At the r²SCAN level, planar-constrained layered-hexagonal Al0.75Sc0.25N with charge-balancing vacancies at 2.08% of cation sites and 2.08% of N sites (relaxed lattice parameters and positions (zero stress), one Al35Sc12N47 SQS, no configurational averaging) shows a lattice constant a of 3.396 Å and a lattice constant c of 4.273 Å.
According to r²SCAN, a Zn atom (bonded to 4 O; 3.79 Å from the defect) at an O vacancy holding two H (charge +2; as one H on metal and a hydroxyl; the missing O was bonded to 1 Ga and 3 Zn; nearest metals Ga at 1.6 Å, Zn at 2.1 Å, Zn at 2.1 Å, Zn at 2.6 Å and In at 3.4 Å) in amorphous In-Ga-Zn oxide (In:Ga:Zn = 1:3:6) (remark: such values missed their lab check; a learned potential made the glass) has a quadrupole coupling C_Q of ⁶⁷Zn of 13.8 MHz and a field-gradient asymmetry η of 0.57.
According to HSE06 on r²SCAN geometries, an O atom (bonded to 1 In and 3 Zn; 3.47 Å from the defect) at an O vacancy with one H 4.2 Å away (charge -1; as H on metal; the missing O was bonded to 1 In and 3 Zn; the metals nearest to the vacant site are Ga at 1.5 Å, In at 1.8 Å, Zn at 2.5 Å, Zn at 2.6 Å and Zn at 3.3 Å) in a-In–Ga–Zn–O with cation ratio In:Ga:Zn = 1:1:4 (remark: such values missed their lab check; a learned potential made the glass; metals trap two of the electrons, and in HSE06 such forms are almost never as stable as charge +1) has a quadrupole coupling C_Q of ¹⁷O of -1.95 MHz.
According to DFT-LDA, Ca- and W-codoped o-HfO2 (Pca2₁), Ca at 3.12% and W at 3.12% of the cation sublattice (mechanically free, single Hf30CaWO64 SQS, monodomain, long axis as 1, polarization as 3, sign of P taken from the fluorite reference) (remark: not checked against measurements) has an elastic constant C11 of 409 GPa, an elastic constant C22 of 405 GPa, an elastic constant C33 of 387 GPa, an elastic constant C23 of 137 GPa, an elastic constant C13 of 129 GPa and an elastic constant C12 of 164 GPa.
According to GGA-PBEsol, the band of the symmetric Al-O stretch of OH bonded to two Al and Ru (mixed with the Al-O stretch of O bonded to two Al and Ru; one mode per cell) at the reacting site after the step O-H* + RuCp2 → O-Ru(C5H5)* + CpH on hydroxylated α-Al2O3(0001), with 15.3 bridging OH per nm² (1.4 nm² cell) (remark: such values missed their lab check in r2SCAN+rVV10; the product may have lower forms; less sure, as it couples to atoms that were held) has a harmonic wavenumber of 624 cm-1.
At the RPBE on rescaled r²SCAN geometries level, a free-standing (100) slab, 1.1 nm thick, of NTa (space group Fm-3m) (5 atomic layers thick, [011] transport direction, T = 300 K) (remark: not checked against measurements) shows a ballistic conductance per width of 17.1 G₀/nm, a ballistic conductance per cross-sectional area of 1.19 ×10¹⁵ S/m², a ratio to the bulk's ballistic conductance per area of 0.738 and a ratio to the bulk's conductivity (at the same constant relaxation time) of 0.538.
According to GGA-PBEsol, the Ir(111)/Si-terminated 3C-SiC(111) coincidence interface containing W (area per solute 0.77 nm², supercell with 4:3 surface cells, rotation angle 30°, in-plane strains in SiC of 1.9% and 1.9%) (remark: not checked against measurements; an idealized interface, with no sites tried inside the SiC) has a segregation energy from a substitutional site in bulk Ir (negative if bound) (most stable site) of -0.07 eV.
According to RPBE//rev-vdW-DF2, the reaction IrCl(CO)3* → Ir(CO)3* + Cl* on Si-terminated IrSi(011) (axes b < a < c) precovered with 7.6 Cl per nm² (1.57 nm² cell) (remark: the barrier may be far too high, as the path may not begin at the reactant's lowest pose; the layer rearranges into a higher form than its reference, and a lower one may exist) has an energy of the transition state relative to the gas-phase reactant of 3.03 eV.
At the r²SCAN+rVV10 on rev-vdW-DF2 geometries level, an ordered monolayer of the carboxylic acid C12H22O2 (R-COOH → RCOO* + H*, R = undec-10-enyl, H* on a surface anion) on bare GaN(10-10) (3.04 molecules per nm², 1 per cell) (remark: not checked against measurements) shows a reaction energy per molecule (from the uncoated surface and the gas, negative if favourable) of -4.49 eV.
According to ωB97M-V/C-PCM//B3LYP-D4, the aqueous cleavage of the Si-O bond of Si(OH)2-O in the ring Si(OH)2O(SiH2O)3 (a cluster model of SiO2) by two HF (extra explicit H2O: 3, etchant: 1 mol/L, preassociated, mechanism: associative) (remark: this method missed its lab check) has a Gibbs energy barrier at 25 °C (largest rise from the reactants or any minimum reached first) of 63.4 kJ/mol and a log10 of the Eyring rate per bond in s⁻¹ (25 °C, 1 mol/L of preassociated etchant) of 1.7.
At the r²SCAN on r²SCAN+rVV10 geometries level, an N atom (bonded to 2 C, and to Zr of the surface) of intact adsorbed imidazole on hydroxyl-covered monoclinic ZrO2(-111) with a bridging OH density of 4.5 × 10¹⁴ cm⁻² (at a coverage of 0.75/nm²) shows a Bader charge of N (ground state) of -1.35 e, a Bader charge of N (with the core hole, counting its charge) of -1.19 e and an adsorbate's gain of Bader electrons with the core hole (which overstates the charge transfer) of 0.14.
According to LC-ωPBE-D3(BJ)/SMD//B3LYP-D4, aqueous-phase Ge–O bond scission by F⁻ in the Ge(OH)F2-OSiH3 model cluster for the oxide of SiGe (explicit solvation by 3 further H2O, 1 mol dm⁻³ etchant, by an associative mechanism) (remark: this method missed its lab check) has a Gibbs energy of the reactant complex relative to the separated reactants (25 °C) of 22.2 kJ/mol, a Gibbs energy of the first transition state relative to the separated reactants (Ge-O forms, 25 °C) of 24.7 kJ/mol, a Gibbs energy of the first intermediate relative to the separated reactants (adduct, 25 °C) of -4.5 kJ/mol, a Gibbs energy of the second intermediate relative to the separated reactants (adduct, 25 °C) of -23.0 kJ/mol, a Gibbs energy of the third transition state relative to the separated reactants (Ge-F forms and H transfer, 25 °C) of 15.2 kJ/mol and a Gibbs energy of the third intermediate relative to the separated reactants (adduct, 25 °C) of 6.4 kJ/mol.
At the HSE06 + one-dimensional multiphonon theory level, a rhodium-on-magnesium substitution (Rh_Mg) in MgO (total spin moment of 0 μB in the +1 charge state and 1 μB in the 0 charge state) (remark: from an extrapolated curve; other routes probably dominate; depends on where the coupling is taken; such values missed their lab check badly, and real capture can be far faster) shows a direct multiphonon capture cross-section at 300 K (electron capture at charge +1) of 1.9e-15 cm², a direct multiphonon capture cross-section at 150 K (electron capture at charge +1) of 2.8e-15 cm², a direct multiphonon capture cross-section at 450 K (electron capture at charge +1) of 2e-15 cm², a direct multiphonon capture coefficient at 300 K (electron capture at charge +1) of 3.7e-08 cm³/s and an activation energy of the capture cross-section near 300 K (electron capture at charge +1) of 0.00 eV.
According to optB88-vdW//rev-vdW-DF2, Al(CH3)3F(ads) → Al(CH3)3(ads) + F(ads) on the Pt(111) surface (remark: the same calculation in rev-vdW-DF2 missed its lab check; a bond is so stretched that an adsorbate may be little more than its pieces; the top lies below the separated reactants or products) has an activation barrier from the adsorbed reactant of 1.63 eV.
At the RPBE level, a lone Si ad-atom on Rh(100) (remark: the same calculation in r2SCAN+rVV10 missed its lab check on barriers) shows a hopping diffusion barrier in the easiest direction of 1.237 eV and a barrier for exchange with a surface atom of 0.822 eV.
According to transition-state theory on RPBE//r²SCAN+rVV10, the reaction Cl* + H* → HCl(g) (recombinative desorption) at neighbouring atoms of two dimers in one row (Ge-Cl and Ge-H) on otherwise clean Ge0.875Sn0.125(001)(2×1) of an unrelaxed epilayer lattice-locked to germanium, −1.9% biaxial strain (A = 2.56 nm² per surface cell) (remark: r2SCAN+rVV10 missed its lab check on barriers; a state with two lone dangling bonds may have a lower, spin-polarized form; one random arrangement of the alloy; the saddle may be that of another motion) has a log10 of the rate constant of crossing the barrier in s⁻¹ (300 °C) of 3.6, a log10 of the rate constant of crossing the barrier in s⁻¹ (400 °C) of 5.2 and a log10 of the rate constant of crossing the barrier in s⁻¹ (500 °C) of 6.4.
At the optB88-vdW//rev-vdW-DF2 level, the reaction Al(CH3CH(CH2)CH3)2I* → Al(CH3CH(CH2)CH3)I* + CH3CH(CH2)CH3* on Al/Cu-terminated θ-CuAl2(101) (remark: this method puts whole depositions too far uphill) shows a reaction energy (each species adsorbed separately) of -0.21 eV.
According to HSE, Si on Al's site next to a vacancy of N in wurtzite AlN (space group P63mc) (charge -1, spin 1/2, about Cs symmetry, nucleus: Al with 3 N at 1.93 to 1.95 Å, 2.71 Å from the atom with the most spin, mean of 2 alike) has a net spin on the atom (in its Voronoi cell) of 0.172 electrons, a net s spin on the atom (in its PAW sphere) of 0.034 electrons, a net p spin on the atom (in its PAW sphere) of 0.039 electrons and a net d spin on the atom (in its PAW sphere) of 0.005 electrons.
According to HSE, a lithium–vacancy defect pair (Li_Ga–V_O) in monoclinic Ga2O3 (CN(Ga site) = 4 O at 1.84 Å on average, CN(O site) = 3 Ga at 1.91 Å on average, total moment 1 μ_B in the +1 charge state and 0 μ_B in the 0 charge state) (remark: such values missed their lab check) has an emission width at 0 K (electron capture at charge +1) of 0.61 eV.
According to r²SCAN on HSE06 geometries, Hg on Ti's site in tetragonal SrTiO3 (space group I4/mcm) (charge -1, spin 1/2, about C1 symmetry, nucleus: Sr with 11 O at 2.54 to 2.91 Å, 3.41 Å from the atom with the most spin, mean of 2 alike) (remark: this charge is never the stable one; some of the distortion may be the host's own; the isotropic part lacks core polarization) has an isotropic ⁸⁷Sr hyperfine coupling a of 1.73 MHz and an axial ⁸⁷Sr hyperfine coupling b (A∥ = a + 2b) of 0.01 MHz.
According to PBEsol ΔSCF on r²SCAN+rVV10 geometries, a C atom (bonded to H, 2 C and Mo; C-C 1.40 to 1.42 Å, C-Mo 2.35 Å; one of 6 alike) of intact adsorbed Mo(C6H6)2 on clean Co(0001) surface (at a coverage of 1.19/nm²) (remark: its lab check passed, but had no case like this; partly dissociated, with a bond stretched by over 18%) has a core-level C 1s binding energy (from the Fermi level, calibrated to one measured line) of 284.72 eV.
At the r²SCAN level, an O atom (bonded to 1 In and 2 Zn; 3.75 Å from the defect) at an O vacancy (charge +2; the missing O was bonded to 4 Zn; nearest metals Zn at 2.0 Å, Zn at 2.1 Å, Zn at 2.3 Å, Zn at 2.5 Å and Zn at 3.3 Å) in amorphous ternary oxide containing indium and zinc in a mole ratio of 1 to 5 (remark: such values missed their lab check; a learned potential made the glass; includes a lasting rearrangement of the glass) shows a quadrupole coupling C_Q of ¹⁷O of 4.26 MHz and a field-gradient asymmetry η of 0.84.
According to harmonic transition-state theory on rev-vdW-DF2, the reaction SiH2I2* → SiHI2* + H* on Ni-terminated δ-Ni2Si(100) (axes b < a < c) precovered with 2.9 PF3 per nm² (1.05 nm² cell) (remark: this method missed its lab check on clean surfaces' barriers; the layer rearranges into a higher form than its reference, and a lower one may exist) has a log10 of the backward rate constant in s⁻¹ (300 °C, per site at unit coverages) of 10.3 and a log10 of the reaction probability per collision from the gas (300 °C, if the layer doesn't block it) of 0.0.
According to r²SCAN, a Ga atom (bonded to 4 O; 3.98 Å from the defect) at interstitial H (charge -1; as a hydroxyl; nearest metals Ga at 2.4 Å, Zn at 2.5 Å, Zn at 2.7 Å, Ga at 3.2 Å and Ga at 3.2 Å) in amorphous Ga-Zn oxide (Ga:Zn = 2:1) (remark: not checked against measurements; a learned potential made the glass; metals trap two of the electrons; without the cell's charged background, about 0.2 eV higher per unit of positive charge; with the core hole its sign may differ) has an initial-state Ga 1s binding-energy shift (relative to its element's mean in the defect-free film) of 0.07 eV and an initial-state Ga 1s binding-energy shift (relative to the same atom without the defect) of 0.00 eV.